First-principles data

Compound  Symmetry  System  Functional  Remark  Quadrupole coupling eQVzz/h of ⁹⁵Mo [MHz]
4H-silicon carbide  -  Mo_Si center, 4H polytype, charge -1, spin 3/2, on the quasi-cubic site of Si, about Cs symmetry, nucleus: Mo with 4 C at 2.05 to 2.09 Å, part of the defect and with the most spin  DD-PBE0 on HSE06 geometries  not checked against measurements  6.95
rutile germanium dioxide  P42/mnm  Mo_Ge center, charge 0, spin 1, about D2h symmetry, nucleus: Mo with 6 O at 1.97 to 1.99 Å, part of the defect and with the most spin  r²SCAN on HSE06 geometries  not checked against measurements  9.68